At the LDA on r2SCAN+rVV10 geometries level, an antipolar Pbca HfO2 (100) slab in vacuum (6 cation layers) (2 adsorbed HCl per face per 26 Å² surface unit cell, indices based on a 10.0 × 5.2 × 5.0 Å unit cell) (remark: not checked against measurements; the bare film is only metastable) shows a reaction energy per HCl taken up by the bare film (negative if exothermic) of -2.191 eV.